Crystal, Space group, Theory, Minimum plasma energy ħω_p over all directions [eV], ħω_p (largest principal component) [eV], Plasma frequency ωp along a [eV], Intraband plasma frequency for b-axis polarisation [eV], c-axis plasma frequency [eV], rms electron velocity at the Fermi level [10⁵ m/s]
Ti2VC3, Immm, r2SCAN, 3.99, 4.95, 4.87, 3.99, 4.95, 4.84